DFT results

Fr2NbOCl5 (I4mm) | r2SCAN+rVV10 | formation energy -2.2 eV/atom
C18H22Cl4N10O3Re2 (C2/m) | r2SCAN+rVV10 | field gradient Vzz (Re) -17.7 ×10²¹ V/m² | field gradient's asymmetry (Re) 0.00 | quadrupole coupling size (Re) 829 MHz | highest NQR line (Re) 249 MHz | field gradient Vzz (Cl) 15.3 ×10²¹ V/m² | field gradient's asymmetry (Cl) 0.18